Simulation summary

PBEsol run on Al6 Ca2 O13 Sr2 (Fmm2, no. 42) finished: mixing enthalpy with respect to I-43m Ca4Al6O13 and I-43m Sr4Al6O13 = 3.656 meV atom⁻¹